First-principles data

1. Sn3Pd2RhY2La (space group Amm2): PBEsol density of states within about 0.2 eV of the Fermi level 0.504 states/eV per atom
2. WSc6O12 (space group R-3), under uniaxial strain of +2% in the [1-100] direction: r2SCAN hole mass (harmonic mean over directions) 1.119 m_e, energy relative to the unstrained cell 2.419 meV/atom, uniaxial stress, positive in tension 3.616 GPa
3. P2S2Se (space group Immm): HSE06 calculated band gap 0.00 eV
4. CB4Cl6O (space group R3m), at 4 GPa: r2SCAN+D3(BJ) calculated smallest direct gap 4.350 eV